Simulation summary

MgAgAs-type PtTiGe (pressure: 12 GPa) was studied in evGW0@r²SCAN, where its computed smallest direct gap equals 2.493 eV.